gas-phase reaction Y(iPr-amd)3 → Y(iPr-amd)2 + iPr-amd, iPr-amd: N,N'-diisopropylacetamidinato
functional: PBE0-D3(BJ)
shortest Y-N bond to the ligand that leaves, measured in the reactant before dissociation: 2.356 Å
longest yttrium-nitrogen distance to the departing ligand in the reactant: 2.369 Å
sum of Wiberg-Mayer bond orders to the leaving ligand: 0.84
QTAIM charge of the leaving ligand in the reactant: -0.75 e
De (frozen fragment geometries): 529 kJ/mol

CH3C(C)CHC(C)CH3 adsorbed on the Ru(0001) surface
functional: r2SCAN+rVV10//rev-vdW-DF2
remark: the same calculation in rev-vdW-DF2 missed its lab check
energy of formation from CH4(g) and H2(g): 5.23 eV

the reaction HI* + O* → OH* + I* on Si-terminated Mo3Si(110)
functional: r2SCAN+rVV10//rev-vdW-DF2
remark: not checked against measurements
reaction energy E_rxn, non-interacting separate adsorbates: -1.13 eV

an extra Ag atom in hydrogenated amorphous silicon, with 10% H, charge +1, mean over cells
functional: r2SCAN
remark: a learned potential made the glass
total magnetic moment at the transition state of migration: 0 μB
first-neighbor distance of Ag at the saddle point for migration: 2.07 Å
elastic strain energy of the glass network at the migration transition state: 0.27 eV

bare TiSi2(001) in the C54 phase, reaction Hf(NMe2)4 → Hf(NMe2)3* + NMe2* (Hf(NMe2)4 = tetrakis(dimethylamido)hafnium) at a full inhibitor layer of bis(dimethylamino)dimethylsilane (bound by SiMe2(NMe2)2 → SiC4H12N* + C2H6N*; 1.3 per nm²), 1.57 nm² cell
functional: r2SCAN+rVV10
remark: the inhibitors move aside, over an unknown barrier; the slab has a lower form
transition-state Hf–N distance (reacting atoms): 3.21 Å
transition-state N–Ti distance (reacting atoms): 3.46 Å

the reaction Ti(N(CH3)2)Cp(NH)* → Ti(N(CH3)2)(Cp)* + NH* on N/Ti-terminated TiN(100)
functional: harmonic transition-state theory on optB88-vdW//rev-vdW-DF2
remark: the same calculation in rev-vdW-DF2 missed its lab check on barriers
200 °C forward rate constant, log10(k/s⁻¹): -11.7
300 °C forward rate constant, log10(k/s⁻¹): -7.3
400 °C forward rate constant, log10(k/s⁻¹): -4.1
log10 of the site-normalized backward rate constant in s⁻¹ at unit coverages, 300 °C: 8.2

gaseous GeMe2F2, name: difluorodimethylgermane
functional: binary-encounter-Bethe (BEB) theory on Hartree-Fock orbitals with an ωB97M-V threshold
remark: not checked against measurements
total electron-impact ionization cross section at the peak: 9.79 Å²
electron energy at the peak of the ionisation cross section: 90 eV

gaseous SiCpF, name: (cyclopentadienyl)fluorosilicon
functional: PBE0-D3(BJ)//ωB97X-D3(BJ)
remark: not checked against measurements; the ion is at best metastable
EA_ad (rearranged anion structure): 0.17 eV
vertical detachment energy of the isomerized anion: 0.99 eV

aqueous-phase oxidation of InCl2(H2O)-SbH2 (a model cluster for InSb) with Br2 at the In-Sb bond, 3 further explicit waters, etchant at 1 mol/L, one-step oxidation
functional: PBE0-D3(BJ)/SMD//B3LYP-D4
remark: this method missed its lab check; rough, as its top isn't a saddle; B3LYP-D4 and ωB97M-V disagree, so the saddle may be misplaced; the metal has fewer neighbors than in many solids, so may react far more easily than its film; the metal may hold too few waters; ωB97M-V's barriers on metals are below measured ones
Gibbs free energy barrier at 25 °C (largest rise from the reactants or any preceding minimum): 16.2 kJ/mol
log10 of the pseudo-first-order Eyring rate constant per bond in s⁻¹ at 25 °C and 1 mol/L etchant: 10.0

MoO2(CH3)F adsorbed on the Mo(110) surface
functional: optB88-vdW//rev-vdW-DF2
remark: the same calculation in rev-vdW-DF2 missed its lab check
formation energy relative to Mo(s), CH4(g), HF(g), H2O(g) and H2(g): -3.36 eV

amorphous In-Ga-Zn-O (In:Ga:Zn = 5:1:6), O atom (bonded to 2 In and 2 Zn; 3.47 Å from the defect) at an O vacancy holding two H (charge +2; as one H on metal and a hydroxyl; the missing O was bonded to 1 In, 1 Ga and 1 Zn; nearest metals Zn at 1.7 Å, Ga at 2.0 Å, In at 2.8 Å, Zn at 3.3 Å and Zn at 3.3 Å)
functional: r2SCAN
remark: not checked against measurements; a learned potential made the glass; without the cell's charged background, about 0.2 eV higher per unit of positive charge; with the core hole its sign may differ
initial-state O 1s core-level binding energy shift relative to the O average in the defect-free film: -0.45 eV
initial-state contribution to the O 1s binding energy shift, referenced to the same atom with no defect present: 0.06 eV

MoONCl* dissociation to MoOCl* and N* on β-Mo2N(001) (Mo/N termination)
functional: harmonic transition-state theory on r2SCAN+rVV10//rev-vdW-DF2
remark: the same calculation in rev-vdW-DF2 missed its lab check on barriers
200 °C forward rate constant, log10(k/s⁻¹): -0.5
300 °C forward rate constant, log10(k/s⁻¹): 1.8
400 °C forward rate constant, log10(k/s⁻¹): 3.5
log10 of the site-normalized backward rate constant in s⁻¹ at unit coverages, 300 °C: 0.0

amorphous In-Ga-Zn-O (In:Ga:Zn = 4:1:1), In atom (neighbours O at 2.10, 2.16, 2.18, 2.21 and 2.48 Å; nearest metal Zn at 3.11 Å; 5.29 Å from the defect) at an O vacancy holding one H (charge 0; as H on metal; the missing O was bonded to 2 In, 1 Ga and 1 Zn; nearest metals Zn at 2.0 Å, In at 2.3 Å, In at 2.3 Å, Ga at 2.3 Å and Ga at 3.3 Å)
functional: LAK on r2SCAN geometries
remark: not checked against measurements; a learned potential made the glass; it may ionize in a larger cell; the isotropic part lacks core polarization; this form is never the stable one in HSE06
a_iso(¹¹⁵In): 937 MHz
principal ¹¹⁵In hyperfine coupling constant of least magnitude: 901 MHz
¹¹⁵In hyperfine coupling tensor principal component (intermediate in magnitude): 904 MHz
strongest principal hyperfine coupling to the indium-115 nucleus: 1006 MHz

monoclinic hafnia, S_O center, on the O site with 3 Hf neighbours at a mean 2.08 Å, net spin 0 μB at charge +2 and 1 μB at charge +1
functional: DD-r2SCAN
remark: it has rearranged away from the named sites; a lower electronic state was found; one charge is never the lowest (negative U); the host also self-traps holes; such barriers missed their lab check, and real ones can be far lower
classical hole capture barrier at charge +1 from the configuration coordinate diagram: 0.03 eV
hole capture barrier from Marcus theory (initial charge state +1): 0.02 eV

amorphous InGaZnO4, Ga atom (bonded to 4 O; 3.63 Å from the defect) at interstitial H (charge -1; as H on metal; nearest metals Zn at 1.7 Å, Zn at 1.7 Å, Zn at 2.6 Å, Zn at 2.8 Å and Zn at 3.3 Å)
functional: r2SCAN
remark: not checked against measurements; a learned potential made the glass; usually not the lowest form at this charge; includes a lasting rearrangement of the glass; without the cell's charged background, about 0.2 eV higher per unit of positive charge; with the core hole its sign may differ
initial-state Ga 1s core-level binding energy shift relative to the Ga average in the defect-free film: -0.32 eV
initial-state contribution to the Ga 1s binding energy shift, referenced to the same atom with no defect present: 0.13 eV

pristine p(2×2)-reconstructed Si(100) with buckled dimers, O atom (in C5O5W; bonded to C; O-C 1.14 Å) of reacted W(CO)6 (split into C5O5W (on Si) and CO (on Si)), coverage 0.85 per nm²
functional: r2SCAN+rVV10
remark: other products may be lower
vertical distance above the highest heavy atom of the adsorbate-free surface: 3.6 Å